Calculated properties

| Formula | Symmetry | Method | Result |
|---|---|---|---|
| SnMgK2Te4 | I-42m, No. 121 | r2SCAN+rVV10 shifted to the HSE06 gap | zero-frequency electronic refractive index 2.56; high-frequency dielectric constant 6.56; RI at 589 nm 2.93; optical anisotropy Δn in the long-wavelength limit 0.250; birefringence Δn at 589 nm 0.348; E_onset (direct absorption, α = 1/μm) 2.39 eV |
| HgPdCl6 | P-31c | r2SCAN+rVV10 | n(Hg 5d) per atom summed over filled states 10; occupied Hg 5d band centre relative to the VBM -5.18 eV; n(Pd 4d) per atom summed over filled states 8.2; occupied Pd 4d band centre relative to the VBM -3.85 eV; n(Cl 3p) per atom summed over filled states 5.4; occupied Cl 3p band centre relative to the VBM -2.00 eV |